Computed values

Au2YMg2(100) [I4/mmm], 6.1 Å film | PET-OMat-S (machine-learned potential) | specific surface energy 0.8 J m⁻²
Al3Cu2Y [P6/mmm], zinc atom occupying an aluminum lattice site (ZnAl), 1 in 18 | r2SCAN+SOC | near-Fermi-level density of states (DOS, window half-width ≈ 0.4 eV) 0.243 states/eV per atom
V3Ti(100) [P4/nmm], 6.0 Å film | MEAM (force field) | specific surface energy 2.8 J m⁻²
Rh3BaGe2 [P6/mmm], yttrium atom occupying a barium lattice site (YBa), 1 in 6 | optB88-vdW | near-Fermi-level density of states (DOS, window half-width ≈ 0.4 eV) 0.408 states/eV per atom
HfRh6Al5 [C2/m], neutral Al vacancy (site 2 of 3), 36-atom cell | DFT-PBEsol | near-Fermi-level density of states (DOS, window half-width ≈ 0.4 eV) 0.288 states/eV per atom
SnPtRuSc(100) [I-4m2], 6.4 Å film | DFT-PBEsol | near-Fermi-level density of states (DOS, window half-width ≈ 0.2 eV) 0.743 states/eV per atom
Bi2Ni2HfMg(110) [I-42d], 4.4 Å film | PET-OMat-S+D3(BJ) (machine-learned potential) | specific surface energy 1.4 J m⁻²
Ru2CaC2 [I4/mmm], neutral calcium on the ruthenium site (CaRu), 25-atom cell, from the pure elements | DFT-r2SCAN | E_f 1.2 eV
Zn3MgSSe3 [Cm], gold atom occupying a magnesium lattice site (AuMg), 1 in 4 | r2SCAN+rVV10 (remark: doubtful) | total spin magnetic moment of the cell 0.336 μ_B | maximum spin magnetic moment on a single atom 0.085 μ_B
Fe5Sn [P-3m1] | DFT-HSE06 | near-Fermi-level density of states (DOS, window half-width ≈ 0.2 eV) 0.191 states/eV per atom | spin polarisation in the vicinity of the Fermi level 23.39 % | maximum spin magnetic moment on a single atom 3.084 μ_B
AgPt5Mg6 [P2/m] | r2SCAN+D3(BJ) | volume per atom 15 Å^3/atom
LaNiO2 [P4/mmm], Ag substituting for Ni, 1 in 8 | HISS | near-Fermi-level density of states (DOS, window half-width ≈ 0.4 eV) 0.024 states/eV per atom | spin polarisation in the vicinity of the Fermi level 35.19 % | total spin magnetic moment of the cell 6.984 μ_B | maximum spin magnetic moment on a single atom 1.108 μ_B
Al2PtCo [P4/mmm] | PET-OMat-S (machine-learned potential) | arithmetic mean of the Voigt and Reuss shear moduli 81.15 GPa | isotropic Young's modulus in the Voigt–Reuss–Hill (VRH) scheme 211.3 GPa | VRH Poisson's ratio 0.302 | speed of sound (longitudinal, polycrystalline) 5.444 km s⁻¹ | isotropic aggregate VS 2.899 km s⁻¹ | θD^el 407.6 K
MnCa2I6 [R-3], freestanding sheet, 2 layers | BEEF-vdW | conduction band minimum below the vacuum level 4.3 eV
PuRb2O2Br4 [C2/m] | DFT-HSE06 | maximum spin magnetic moment on a single atom 2.330 μ_B
PbSr2C3O9 [C2] | DFT-r2SCAN (remark: doubtful) | effective mass of electrons 1.38 mₑ
Sr2CuO3 (distrontium copper trioxide) [Immm], gallium atom occupying a copper lattice site (GaCu), 1 in 5 | DFT-r2SCAN | ΔE_sub -1.1 eV
Pd (palladium) [R-3m] | DFT-PBEsol | near-Fermi-level density of states (DOS, window half-width ≈ 0.2 eV) 2.242 states/eV per atom | ⟨vF⟩ 2.364 10⁵ m/s
Ni3PtCr(100) [C2/m], 6.3 Å film | MACE-MPA-0 (machine-learned potential) | specific surface energy 2.4 J m⁻²
Ti5Se4 [I4/m], iron atom occupying a titanium lattice site (FeTi) (12-fold site), 1 in 15 | HSE03 (remark: doubtful: the run may have ended in a false, metastable or unconverged electronic or spin state) | total spin magnetic moment of the cell 1.78 μ_B
YB(100) [Cmcm], 8.8 Å film | DFT (LDA) | workfunction 4.0 eV
Mo3ReS4Se4 [Pmm2], neutral Se-on-Mo antisite (site 3 of 3), 24-atom cell | BEEF-vdW | near-Fermi-level density of states (DOS, window half-width ≈ 0.4 eV) 0.399 states/eV per atom
Zn2Sn2AsSb3 [C2], Bi substituting for Sb (site 1 of 2), 1 in 12 | DFT (LDA) (remark: doubtful: it includes the strain energy of another functional's geometry) | ΔE_sub 0.3 eV
WNa5NO4 [Cmc2_1], carbon atom occupying a nitrogen lattice site (CN), 1 in 4 | DFT-PBEsol | total spin magnetic moment of the cell 1 μ_B | maximum spin magnetic moment on a single atom 0.385 μ_B
HfMgSb [P4/nmm] | PET-MAD-S 1.6 (machine-learned potential) | arithmetic mean of the Voigt and Reuss shear moduli 39.97 GPa | isotropic Young's modulus in the Voigt–Reuss–Hill (VRH) scheme 101.0 GPa | elastic constant C11 112.0 GPa | elastic constant C12 52.36 GPa | elastic constant C13 38.61 GPa | elastic constant C33 158.0 GPa
V2HfSr3O9 [P-3m1], neutral strontium vacancy (Vac_Sr) (site 1 of 2), 30-atom cell, from the pure elements | DFT-PBEsol | E_f 5.4 eV
V2TiZrN4 [R-3m], boron atom occupying a nitrogen lattice site (B_N) (next to 3 Ti and 3 Zr), 4.17% B | DFT-PBEsol (remark: doubtful: the cells may differ in a second way, such as a distortion that only some of them made, so their differences needn't come from the stated change) | near-Fermi-level density of states (DOS, window half-width ≈ 0.4 eV) 0.548 states/eV per atom
La2NSeF [C2/m], (110) surface, 11.4 Å film | HISS | E_vac − E_VBM 5.4 eV
Ni2Y5As [Fmmm], neutral yttrium vacancy (VY) (3-fold site), 32-atom cell, from the pure elements | DFT-HSE06 (remark: doubtful: it includes the strain energy of another functional's geometry) | E_f 1.3 eV
Y5Ni2Te [Fmmm], I substituting for Te, 1 in 4 | DFT-PBEsol | lattice constant a 10.73 angstrom | b 10.74 angstrom | lattice parameter c 13.14 angstrom | average of the 10 shortest interatomic distances from the doping site 3.280 angstrom | ΔV_atom/V_atom 0.526 %
NiPtFe4, film with its surfaces parallel to the (110) planes, about 8 Å thick (on the ordered crystal's own axes), with Cu for the outermost Fe | DFT-PBEsol | avg. NN distance rNN 2.460 angstrom | thickness excluding van der Waals radii 6.293 angstrom | nearest-neighbour distance from a substitution site to the rest of the slab 2.466 angstrom
Ga4Ir2Sr3(010) [C2/m], 4.5 Å film | HSE12s | workfunction 2.8 eV